When gaseous N2 (name: nitrogen) is calculated with binary-encounter-Bethe (BEB) theory on Hartree-Fock orbitals with an ωB97M-V threshold (remark: its ionization threshold is unsure), the maximum total EI cross section is 2.66 Å². When the reaction Hf(NMe2)4 → C8H23HfN4* + H* (by C-H scission; Hf(NMe2)4 = tetrakis(dimethylamido)hafnium) at a full inhibitor layer of methanesulfonic acid (bound by MeSO3H → CH3SO3* + ½ H2; 5.7 per nm²), less one molecule per cell, on clean (0001) surface of ruthenium (1.57 nm² slab cell, gas phase at 10 Pa) is calculated with transition-state theory on rev-vdW-DF2//r2SCAN+rVV10 (remark: not checked against measurements; a product has no bond to the surface, and might desorb; the inhibitors move aside, over an unknown barrier; with estimated vibrations), the log10 of the rate constant of the reverse reaction in s⁻¹ at 250 °C is 4.2. When an O atom (bonded to 1 In, 1 Ga and 2 Zn; 3.50 Å from the defect) at interstitial H (charge +1; as a hydroxyl; nearest metals Ga at 2.7 Å, In at 2.8 Å, In at 2.8 Å, In at 2.8 Å and Zn at 2.9 Å) in In-Ga-Zn oxide (amorphous, 3:1:2 metal atomic ratio) is calculated with HSE06 on r2SCAN geometries (remark: such values missed their lab check; a learned potential made the glass; includes a lasting rearrangement of the glass; the sign means little, as η is near 1), the ¹⁷O quadrupole coupling constant (C_Q) is 2.52 MHz. When the aqueous-phase hydrolysis of the Si-Ge linkage by water in the SiH(GeH3)(SiH3)-GeH3 cluster representing SiGe (microsolvated by 3 additional waters, in pure water, associative channel) is calculated with ωB97M-V/SMD//B3LYP-D4 (remark: this method missed its lab check; rough, as its top isn't a saddle; ωB97M-V's barriers for Ge and SiGe are far above those from measured etch rates), the Gibbs free energy of activation ΔG‡ at 25 °C for the greatest climb from the reactants or any previously reached minimum is 121.3 kJ/mol and the decadic logarithm of the Eyring–Polanyi rate per bond in s⁻¹ at 25 °C in neat water is -8.5. We ran PBEsol on HSE06 geometries on a defect pair of H in an interstitial position and a Si monovacancy in 4H-SiC (4H polytype, charge 0, spin 3/2, on the hexagonal site of Si, about C3v symmetry, nucleus: C with 1 H at 1.11 Å and 3 Si at 1.87 Å, 3.34 Å from the atom with the most spin) (remark: a state with opposed spins is lower; not HSE06's ground state) and found that its A_iso(¹³C) is 4.69 MHz, its ¹³C anisotropic hyperfine parameter b (A∥ = a + 2b) is 1.59 MHz and its integrated spin magnetization in the atom's Voronoi volume is 0.044 electrons. When a Ga atom (bonded to 4 O; 3.50 Å from the defect) at an O vacancy holding one H (charge -1; as H on metal; the missing O was bonded to 2 In and 1 Ga; nearest metals In at 1.4 Å, In at 1.8 Å, Ga at 2.3 Å, Zn at 3.4 Å and Zn at 3.4 Å) in In-Ga-Zn oxide (amorphous, 1:3:2 metal atomic ratio) is calculated with HSE06 on r2SCAN geometries (remark: such values missed their lab check; a learned potential made the glass; metals trap two of the electrons, and in HSE06 such forms are almost never as stable as charge +1), the C_Q(⁷¹Ga) is -15.5 MHz. When the gas-phase dissociative ionization e⁻ + MgO → Mg⁺ + O + 2 e⁻ is calculated with B2GP-PLYP-D3(BJ)//ωB97X-D3(BJ) (remark: not checked against measurements), the 0 K thermochemical threshold energy is 9.77 eV. When C interstitial at the coincidence-site-lattice interface between NiAl(110) and Ta-terminated TaN(0001) with the WC structure (minimum-energy site, areal solute density 1/1.51 nm⁻², commensurate 13:20 surface cells, θ = 16.1°, ε(TaN) = 1.5%, -0.6%) is calculated with r²SCAN (remark: an idealized interface, with no sites tried inside the TaN), the closest C-Ni separation at the solute atom is 1.95 Å, the closest C-Al separation at the solute atom is 1.98 Å, the closest C-Ta separation at the solute atom is 2.13 Å, the Bader charge on the C solute atom is -1.88 e and the Voronoi volume V_V of solute C is 9.2 Å³. We ran r2SCAN + Kubo-Greenwood on PBEsol geometries on Si lattice sites left vacant at random in orthorhombic Ni2 Si1 (Pnma, no. 62) (mean over directions with stationary atoms, defect-to-lattice-site ratio 12.0:100, or 36% of the silicon positions) (remark: not checked against measurements; the lattice partly rebuilt itself on relaxing; not fully relaxed) and found that its residual resistivity ρ_0 is 105 micro-ohm cm and its concentration-normalised residual resistivity of the defects is 8.8 μΩ cm per % of sites. We ran r²SCAN on the CsCl-type RuAl(110) / 11 atomic planes of Ta-terminated rock-salt TaN(111) / CsCl-type RuAl(110) junction (listed from the bottom up, matched at 8:12:8 surface cells, strained by up to 3%, each crystal's close-packed rows turned from the last one's by 7° then 7°) (remark: an idealized interface; a layer is distorted or partly rebuilt) and found that its net Bader charge per unit area of the lower RuAl is -3.8 e/nm², its Q_Bader/A of the TaN is 7.7 e/nm² and its Bader-partitioned net charge per unit area of the upper RuAl is -3.9 e/nm². When CH3CH(O)CHN(CH2)CH2* → CH3CHCHN(CH2)CH2* + O* on the Si-terminated NiSi2(111) surface is calculated with rev-vdW-DF2 (remark: not checked against measurements), the ΔE of reaction with adsorbates at infinite separation is 0.14 eV. When a defect pair of a Si dopant on a Ga site and an O dopant on an As site in zinc-blende GaAs (charge +2, atom: Si with 1 O at 1.63 Å and 3 As at 2.40 to 2.48 Å, part of the defect) is calculated with HSE06 ΔSCF on r2SCAN geometries (remark: such values missed their lab check; one k-point can split like atoms by about 0.3 eV; the frozen core may make Si's shifts 10 to 20% too large), the Si 2p core-level binding energy shift relative to substitutional Si on the Ga site in charge state +1 is 0.55 eV. When orthorhombic Al3 Ni1 Y1 (Pnma, no. 62) (crystal structure from r2SCAN, cell edges b, a, c in order of increasing length) is calculated with LAK, the ⟨v_F⟩ is 5.22 ×10⁵ m/s. When monoclinic (P21/c) ZrO2 with La on 6.25% of the cation sites and compensating vacancies on 1.56% of the O sites (clamped to the polar phase's (001) plane at +1% biaxial strain, in its own lowest orientation, one quasi-random Zr30La2O63 cell) is calculated with r2SCAN+rVV10 (remark: not checked against measurements), the average low-frequency dielectric constant at constant strain is 21.4, the static ε^S_33 in the film frame, long axis along the normal and twofold axis in the plane is 17.8, the average high-frequency dielectric constant ε_∞ is 4.89, the lowest principal static dielectric constant at constant strain is 17.5, the intermediate principal static dielectric constant (strain-clamped) is 23.1 and the largest principal static dielectric constant at fixed strain is 23.5. We ran r²SCAN on Mo substituting for Si at the coincidence interface of tetragonal MoSi2(110) with Ru(0001) (one antisite atom per 1.24 nm², matched at 7:19 surface cells, rotated by 4.2°, Ru strained by 1.6% and 1.3%) (remark: this method missed its lab check; an idealized interface, with no sites tried inside the Ru; the conductor would break within itself first) and found that its change in work of separation per antisite atom (Rice–Wang), antisite on the Ru fracture surface, negative for embrittlement is 1.34 eV and its change in the work of separation per area (antisite atom on the Ru fracture surface) is 0.17 J/m². We ran transition-state theory on HSE06-D3(BJ)//r2SCAN+rVV10 on the reaction [C2H3O2]* + Mo(cht)(CO)3 → [C2H3O2]Mo(cht)(CO)2* + CO (Mo(cht)(CO)3 = tricarbonyl(cycloheptatriene)molybdenum) at a full inhibitor layer of acetic acid (bound by AcOH + NH2* → C2H3O2* + NH3; 4.3 per nm²), less one molecule per cell, on a-Si3N4 with 4.3 NH2/nm² and 4.3 NH/nm² (1.16 nm² slab cell, gas phase at 10 Pa) (remark: not checked against measurements; an unconfirmed saddle; its edge-sharing tetrahedra may be unusually reactive; one patch of a glass that a learned potential made; the slab has a lower form; with estimated vibrations) and found that its Arrhenius activation energy of the reaction from the adsorbed state at 250 °C is 1.67 eV, its lg(k/s⁻¹) for the reaction starting from the adsorbed state, 250 °C is -3.4, its log10 of the rate constant of the reverse reaction in s⁻¹ at 250 °C is 5.2 and its base-10 logarithm of the reactive sticking coefficient, 250 °C is -13.9. We ran transition-state theory on RPBE with PBEsol's prefactor on Rh adatom on Rh(111), ε_biax = −1.5% (remark: not checked against measurements; only a scale, as the barrier is under 3 kT) and found that its hopping rate per path in the easiest direction at 400 °C is 1.7e+11 s⁻¹. We ran r2SCAN molecular dynamics on the recoil ejection of Cl from the surface of H-capped Si(111) (one H per first-layer Si) functionalized with 5.2 Cl per nm² by displacement of H (single trajectory, topmost Cl bonded to 1 surface Si atom and given 4.949 eV of kinetic energy along the outward normal, 1.15 nm² supercell, T = 0 K) and found that its PE gain (t = 10.27 fs) is 0.98 eV, its PE gain (t = 22.85 fs) is 2.19 eV, its PE gain (t = 38.25 fs) is 3.18 eV, its PE gain (t = 58.05 fs) is 3.92 eV and its PE gain (t = 84.45 fs) is 4.24 eV. When the reaction [C2H3O2]* + Mo(NtBu)2(NMe2)2 → NMe2* + [C2H3O2]Mo(NtBu)2(NMe2) (Mo(NtBu)2(NMe2)2 = bis(tert-butylimido)bis(dimethylamido)molybdenum) at a full inhibitor layer of acetic acid (bound by AcOH + OH* → C2H3O2* + H2O; 3.4 per nm²) on amorphous SiO2 surface bearing 4.1 OH groups per nm² (slab cell with a surface area of 1.45 nm²) is calculated with r2SCAN+rVV10 (remark: not checked against measurements; from a constrained structure, not a true saddle; one patch of a glass that a learned potential made; the slab has a lower form), the TS energy relative to separated reactants is 0.37 eV and the surface reaction barrier starting from the adsorbed state is 1.25 eV. We ran r2SCAN + T-matrix and Boltzmann transport on Cu on Ga's site in beta-Ga2O3 (C2/m) (octahedral Ga site, neutral, 2 unpaired electrons, 1e20 defects/cm³, averaged over directions) (remark: this method missed its lab check; leaves out scattering by the defect's spin or reorientation) and found that its lattice thermal conductivity (T = 300 K, boundary mean free path Λ_b = 20 nm) is 6.00 W/mK, its lattice thermal conductivity (T = 300 K, boundary mean free path Λ_b = 100 nm) is 9.91 W/mK and its lattice thermal conductivity (T = 300 K, boundary mean free path Λ_b = 1000 nm) is 15.1 W/mK. We ran r2SCAN ΔSCF on r2SCAN+rVV10 geometries on a surface Ni atom (bonded to 4 Si, and to C and In of the adsorbate; 0.4 Å above the adsorbate-free surface's top heavy atom) beside intact adsorbed InMe3 on bare NiSi(010), in the setting Pnma, whose b is the shortest axis (coverage 0.89 per nm²) (remark: its lab check passed, but had no case like this; the thin slab distorts; the surface is metastable, as it has a lower form; partly dissociated, with a bond stretched by over 18%; its calibration, in a metal, may not carry over; at best metastable, as a reacted form is lower) and found that its Ni 2p3/2 core-level binding energy relative to E_F (calibrated against one experimental peak) is 853.19 eV. When the Cr–Y pair (neutral atoms, isolated) (lowest electronic state found, unrestricted calculation) is calculated with scalar-relativistic r2SCAN, the net number of unpaired electrons at 0.25 Å is 1, the net number of unpaired electrons at 0.3 Å is 3, the net number of unpaired electrons at 0.35 Å is 5, the net number of unpaired electrons at 0.4 Å is 5, the net number of unpaired electrons at 0.45 Å is 5 and the net number of unpaired electrons at 0.5 Å is 1. We ran HSE06 on r2SCAN geometries on an In atom (bonded to 5 O; 3.67 Å from the defect) at interstitial H (charge +1; as a hydroxyl; nearest metals Zn at 2.4 Å, Zn at 2.5 Å, In at 2.6 Å, In at 2.8 Å and Ga at 3.3 Å) in amorphous InGaZnO4 generated with a cooling rate of 3 K/ps (remark: such values missed their lab check, which had only other elements; a learned potential made the glass) and found that its indium-115 quadrupolar coupling C_Q is 228 MHz. We ran HSE06 ΔSCF on the mean line of the regular O atoms inside the amorphous SiO2 in a stack of SiO2/4H-SiC(11-20) stack (remark: one small model of the interface) and found that its O 1s core-level binding energy referenced to the VBM of 4H-SiC and calibrated against one experimental peak is 530.80 eV. We ran r²SCAN on an O atom (bonded to 3 In and 1 Ga; 3.09 Å from the defect) at interstitial H (charge +1; as a hydroxyl; nearest metals In at 2.6 Å, In at 2.7 Å, In at 2.7 Å, Zn at 2.8 Å and Ga at 3.2 Å) in In-Ga-Zn oxide (amorphous, 2:1:1 metal atomic ratio) (remark: such values missed their lab check; a learned potential made the glass) and found that its ¹⁷O quadrupole coupling constant (C_Q) is 3.53 MHz and its η (EFG) is 0.17. When the B1 TiC (001)–FCC Ir (111) contact (bottom-to-top order, 11:16 surface-cell match, maximum strain 1%, 4° twist between close-packed rows of successive crystals) is calculated with PBEsol (remark: the same calculation in r2SCAN missed its lab check; an idealized interface), the work of adhesion between TiC (bottom) and Ir (top) is 3.23 J/m2. When a freestanding (-101)-oriented monoclinic ZrO2 (P21/c) thin film with a thickness of 8 cation layers (3 H2O(ads) per side per cell, cell area 35 Å²) is calculated with r2SCAN on r2SCAN+rVV10 geometries (remark: not checked against measurements; sensitive to the arrangement of H), the absolute difference in E_vac between the top and bottom surfaces is 0.00 eV. When vacancy-compensated Y-doped ZrO2 in the antipolar Pbca structure, 6.25% Y on cation sites, 1.56% V_O on O sites (in-plane lattice fixed to the polar phase's (001) plane at +3% biaxial strain, most stable orientation of this phase, one Zr30Y2O63 special quasirandom structure) is calculated with r2SCAN+rVV10, the volume per cation site is 35.03 Å³ and the mean in-plane stress (tensile positive) is 9.8 GPa. When the Y vacancy on Al/Y-terminated D019 Al3Y(10-10) (ideal cut, lowest-energy termination) is calculated with PBEsol + transition-state theory with r2SCAN vibrations (remark: the same calculation in r2SCAN missed its lab check on pure metals' adatoms; a lower path may exist), the log10 of the defect diffusivity along [001] in cm²/s at 300 °C is -20.3, the log10 of the surface diffusion coefficient for mass transport times layer thickness, δD_s in cm³/s, at 100 °C along [001] for the stoichiometric crystal is -49.4, the log10 of the surface diffusion coefficient for mass transport times layer thickness, δD_s in cm³/s, at 300 °C along [001] for the stoichiometric crystal is -34.7 and the log10 of the surface diffusion coefficient for mass transport times layer thickness, δD_s in cm³/s, at 400 °C along [001] for the stoichiometric crystal is -30.7. When the reaction B-N + NH3 → B-NH2 + H-N of one molecule with one B-N bond in a-BN with sp² hybridization (at a typical 1.5 Å bond making B–N–B angles of 114° and 115°, target B bonded to 3 N, leaving N to 3 B) is calculated with r2SCAN+rVV10 (remark: this method missed its lab check on reaction energies; the glass is a bond-switching model; other bonds change too), the reaction energy relative to the gas-phase molecule and the pristine glass (negative = exothermic) is -0.67 eV. When the reaction O-H* + HfCp(OMe)3 → O-Hf(C5H5)(OMe)2* + MeOH (HfCp(OMe)3 = (cyclopentadienyl)trimethoxohafnium) on amorphous MoO3 with 4.1 × 10¹⁴ OH/cm² (model of Mo native oxide) (slab cell with a surface area of 1.46 nm²) is calculated with HSE06-D3(BJ)//r2SCAN+rVV10 (remark: r2SCAN+rVV10 missed its lab check on barriers; from a constrained structure, not a true saddle; includes a rearrangement of the surface; one patch of a glass that a learned potential made), the surface reaction barrier starting from the adsorbed state is 0.78 eV. We ran r2SCAN-D4/SMD//B3LYP-D4 with no outer waters on the aqueous equilibrium [Ge(OH)5]⁻ + C6H6O2 ⇌ [Ge(C6H4O2)(OH)3]⁻ + 2 H2O (ligand, in any protonation state: catecholate) (remark: not checked against measurements, and ωB97M-V/SMD's mean absolute error on binding constants is 8.1 log units) and found that its log K value for the reaction at 25 °C is 8.7.